Computed values

Compound & Space group & Case & Theory & Remark & Result & observed \\
\hline
CoPtNi & I4mm & (110) surface, 9.3 Å film & GGA-PBEsol & - & net magnetic moment μ 0.95 Bohr magnetons per atom & - \\
W2MoSi6 & C2/m, monoclinic & (100) face, 17.6 Å film & GGA-PBE & - & WF 4.74 eV & - \\
ordered Hf0.5Ti0.5O2 & I-4m2, tetragonal & Zr-on-Hf substitution (Zr_Hf), 1 in 5 & GGA-PBE & doubtful: it includes the strain energy of another functional's geometry & substitution energy 0.23 eV & - \\
Sc4Sb3AsSe8Te4 & R3m & - & PBE+D3(BJ) & - & cell volume per atom 25.7 Å³ per atom & - \\
KMnFeAs2 & Cmme, orthorhombic & (110) face, 4.9 Å film & GGA-PBEsol & - & WF 3.74 eV & - \\
ordered Si1.5Ge0.5C & I-4m2, tetragonal & (100) face, 6.6 Å film & MACE-MPA-0 (machine-learned potential) & - & surface formation energy 1.50 J m-2 & - \\
LaYNb2O8 & P2, monoclinic & - & GGA-PBE & - & orientationally averaged effective hole mass (harmonic average) 1.905 m0 & - \\
R8 germanium & - & (11-20) face, 7.5 Å film, hydrogen-capped & GGA-PBE & - & distance between the slab's top and bottom atomic planes, not counting H 6.962 Å; shortest distance between non-H atoms 2.435 Å & - \\
alpha-cristobalite-like carbon dioxide & - & (001) face, 8.5 Å film & GGA-PBE & - & ionization potential 9.15 eV & - \\
Mo6GaSb & Pm-3, cubic & neutral Mo-on-Ga antisite (Mo_Ga), 32-atom cell, from the pure elements & GGA-PBEsol & doubtful: it includes the strain energy of another functional's geometry & formation enthalpy 1.53 eV & - \\
CdSnF6 & R-3 & In substituting for Cd, 1 in 4 & MACE-MPA-0 (machine-learned potential) & doubtful: it relaxed to a cell whose proportions differ from the given one's by over 8% & substitution energy -1.01 eV & - \\
TaVC & P3m1, trigonal & (11-20) face, 4.5 Å film & GGA-PBE & - & electronic DOS in a window of about ±0.2 eV centered on the Fermi energy 0.927 states/eV per atom & - \\
HfSn2S5Se & P3m1, trigonal & P-on-Se substitution (P_Se), 1 in 4 & r2SCAN+D3(BJ) & - & substitution energy 1.98 eV & - \\
ferroelectric lithium metaniobate & R3c, rhombohedral & - & GGA-PBE & - & modulus of rigidity (Hill average) 56.79 GPa; isotropic Young's modulus in the Voigt–Reuss–Hill (VRH) scheme 144.2 GPa; elastic stiffness c11 185.1 GPa; elastic stiffness c12 58.05 GPa; elastic stiffness c13 60.19 GPa; elastic stiffness c33 216.1 GPa & shear modulus = 66.2 GPa (trigonal, single crystal, 293 K, Hill average of single-crystal constants, adiabatic, resonance), Young's modulus = 170 GPa, C11 = 201.6 GPa (trigonal, single crystal, 293 K, ultrasonic), C12 = 53 GPa (trigonal, single crystal, 298 K), C13 = 75 GPa (trigonal, single crystal, 293 K, ultrasonic), C33 = 245 GPa (single crystal) \\
hexagonal zinc metatitanate & - & (0001) face, 18.4 Å film & r²SCAN & - & average nearest-neighbor distance 1.894 Å; slab thickness between the outermost nuclei 16.55 Å; minimum nearest-neighbour distance 1.852 Å & - \\
TaMo2B6 & P6/mmm & neutral B vacancy (site 2 of 2), 36-atom cell, from the pure elements & GGA-PBEsol & doubtful & formation enthalpy -0.31 eV & - \\
ordered Hf0.2Zr0.8N & R-3m, rhombohedral & - & PET-MAD-S 1.6 (machine-learned potential) & - & elastic stiffness c44 168.6 GPa; Hill-averaged Poisson ratio 0.241 & - \\
TiW2TaSi4 & Pmm2, orthorhombic & - & SevenNet-l3i5 (machine-learned potential) & - & ΔH_f -0.29 eV/atom & - \\
MoSeTe & R3m & sheet, 1 layer & PET-OMAD-S+D3(BJ) (machine-learned potential) & - & cleaving energy 0.99 J m-2 & - \\
RuFe2Ni & P4/mmm, tetragonal & (110) face, 8.4 Å film & r²SCAN & doubtful: it includes the strain energy of another functional's geometry & surface formation energy 2.24 J m-2 & - \\
BiPd & P63/mmc & (11-20) surface, 4.3 Å film & GGA-PBEsol & - & surface formation energy 0.68 J m-2 & - \\
rutile HfO2 & P42/mnm & C substituting for O, 1 in 16 & MACE-MPA-0 (machine-learned potential) & - & substitution energy 8.41 eV & - \\
Fe3Co & Cmmm, orthorhombic & - & GGA-PBE & - & electronic DOS in a window of about ±0.2 eV centered on the Fermi energy 0.713 states/eV per atom; average band velocity magnitude at E_F 3.610 10⁵ m/s; spin polarisation of the electronic states near the Fermi level -16.86 %; maximum atom-resolved spin moment 2.518 μB & - \\
InGa2Al3As5P & Cm, monoclinic & - & r²SCAN & - & orientationally averaged effective hole mass (harmonic average) 0.206 m0 & - \\
TaMoAs2I2 & Cm, monoclinic & isolated sheet, 1 layer & LDA & doubtful: it includes the strain energy of another functional's geometry & ΔH_f -0.11 eV/atom & - \\
Pb2HfTiO6 & P4mm, tetragonal & - & GGA-PBEsol & doubtful & unit-cell parameter c 8.249 Å & - \\
In6P5Sb & Pm, monoclinic & Hg-on-In substitution (Hg_In) (site 6 of 6), 1 in 12 & PBEsol+D3 & doubtful: it includes the strain energy of another functional's geometry & substitution energy 0.44 eV & - \\
wurtzite AlP & P63mc & - & r2SCAN+D3(BJ)-ATM & - & bulk elastic modulus 93 GPa & AlP (F-43m): bulk modulus = 95 GPa \\
ordered Si0.5Sn0.25Ge0.25 & P-4m2, tetragonal & neutral Li at an interstitial site (Li_i), 32-atom cell, from the pure elements & optB86b-vdW & doubtful: it includes the strain energy of another functional's geometry & formation enthalpy 0.03 eV & - \\
FeCo3 & P4/mmm, tetragonal & neutral Co-on-Fe antisite (Co_Fe), 32-atom cell, Co-rich & r²SCAN & doubtful: it includes the strain energy of another functional's geometry & formation enthalpy -0.22 eV & - \\
t-barium tin tetrafluoride & - & - & GLLB-SC & - & computed widest band gap in the vicinity of the Fermi level 5.570 eV; computed occupied-unoccupied gap 5.570 eV & - \\
GaAs & Cmc21 & neutral As vacancy, under +1% of biaxial strain in the (10-10) plane, 32-atom cell, As-rich & PET-OMat-S (machine-learned potential) & - & formation enthalpy 2.87 eV & - \\